Task: estimate the HSE06-D3(BJ)//r2SCAN+rVV10 result for the reaction CaBr2* → Ca vacancy + CaBr2(g) at a top Ca atom (originally bonded to 7 F) on CaF2(111) (1.52 nm² cell) (remark: not checked against measurements; a state may be metastable).
Answer: desorption energy of the etch product 6.40 eV

Task: estimate the RPBE//r2SCAN+rVV10 result for the reaction Zr(NH2)3* + F* → Zr vacancy + ZrF(NH2)3(g) at a top Zr atom (originally bonded to 6 F; already out on the surface, 6.4 Å from its lattice site) on fluorinated m-ZrO2(-111) with 18.0 F/nm² (in a rebuilt form of the surface, 1.33 nm² cell) (remark: not checked against measurements; includes a rearrangement of the surface; the surface has many rebuilt forms, and lower ones may exist; the surface is metastable, as it has a lower form).
Answer: desorption energy of the etch product 1.13 eV

Task: estimate the r2SCAN+rVV10 result for the reaction PbCl* + F* → Pb vacancy + PbFCl(g) at a top Pb atom (originally bonded to 7 F) on PbF2 (β polymorph), (111) surface (1.35 nm² cell) (remark: not checked against measurements; may include a rearrangement of the surface; the vacancy's form may be peculiar to r2SCAN+rVV10).
Answer: desorption energy of the etch product 2.90 eV

Task: estimate the RPBE//r2SCAN+rVV10 result for the reaction Cu(PF3)* + 2 Cl* → Cu vacancy + CuCl2(PF3)(g) at a top Cu atom (originally bonded to 4 Cl) on CuCl2(001) (1.67 nm² cell) (remark: not checked against measurements; a lower magnetic state may exist; a state may be metastable; its electronic state is in doubt).
Answer: desorption energy of the etch product 0.15 eV

Task: estimate the ωB97M-V//r2SCAN+rVV10 result for the reaction Sc(NH2)* + 2 F* → Sc vacancy + ScF2(NH2)(g) at a top Sc atom (originally bonded to 5 F) on 5-coordinated surface site of ScF3 (100) (1.62 nm² cell) (remark: not checked against measurements; includes a rearrangement of the surface; the vacancy's form may be peculiar to r2SCAN+rVV10).
Answer: desorption energy of the etch product 5.79 eV

Q: What does rev-vdW-DF2//r2SCAN+rVV10 give for the reaction Al(dmae)* + 2 F* → Al vacancy + AlF2(dmae)(g) (dmae = 2-dimethylaminoethoxide) at a top Al atom (originally bonded to 3 F and 3 O) on (0001) surface of fluorinated α-Al2O3, 10.2 F atoms/nm² (in a rebuilt form of the surface, 1.37 nm² cell) (remark: not checked against measurements; the surface has many rebuilt forms, and lower ones may exist)?
A: The desorption energy of the etch product is 5.40 eV.

Q: What does r2SCAN+rVV10 give for the reaction Hf(OCH3)* + 3 F* → Hf vacancy + HfF3(OCH3)(g) at a top Hf atom (originally bonded to 6 F) on HfF4(-111) (1.78 nm² cell) (remark: not checked against measurements)?
A: The desorption energy of the etch product is 3.27 eV.

Q: What does r2SCAN+rVV10 give for the reaction Zn(tfac)* + Cl* → Zn vacancy + ZnCl(tfac)(g) (tfac = trifluoroacetylacetonate) at a top Zn atom (originally bonded to 4 Cl) on δ-ZnCl2(100) surface (1.82 nm² cell) (remark: not checked against measurements)?
A: The desorption energy of the etch product is 2.26 eV.

Task: estimate the RPBE//r2SCAN+rVV10 result for the reaction Sn(OH)2* + 2 F* → Sn vacancy + SnF2(OH)2(g) at a top Sn atom (originally bonded to 6 F) on SnF4(001) (1.65 nm² cell) (remark: not checked against measurements).
Answer: desorption energy of the etch product 1.90 eV

Q: What does HSE06-D3(BJ)//r2SCAN+rVV10 give for the reaction Hf(NMe2)3* + F* → Hf vacancy + HfF(NMe2)3(g) at a top Hf atom (originally bonded to 6 F) on HfF4(-111) (1.78 nm² cell) (remark: not checked against measurements; a state may be metastable)?
A: The desorption energy of the etch product is 3.40 eV.

Q: What does r2SCAN+rVV10 give for the reaction MnH2* → Mn vacancy + MnH2(g) at a top Mn atom (originally bonded to 5 Cl) on MnCl2(10-14) (1.58 nm² cell) (remark: not checked against measurements; a state may be metastable)?
A: The desorption energy of the etch product is 2.43 eV.

Task: estimate the rev-vdW-DF2//r2SCAN+rVV10 result for the reaction LaCl3(py)2* + 3 H* (on O) → La vacancy holding 3 H + LaCl3(py)2(g) (py = pyridine) at a top La atom (originally bonded to 6 O) on bare hexagonal La2O3(0001) (1.20 nm² cell) (remark: not checked against measurements; a state may be metastable).
Answer: desorption energy of the etch product 2.95 eV